{"compound": "wurtzite magnesium telluride(10-10) surface", "system": "terminated by MgTe over MgTe, from the bulk band edges", "method": "r²SCAN+rVV10", "EA [eV]": 3.05}